First-principles data

| crystal | space group | method | remark | excess enthalpy over a mechanical mixture of P4/mmm Sc2NiGa and P4/mmm Lu2NiGa [meV per atom] |
|---|---|---|---|---|
| LuScNiGa | No. 139 | BEEF-vdW | doubtful: it includes the strain energy of another functional's geometry | 13.74 |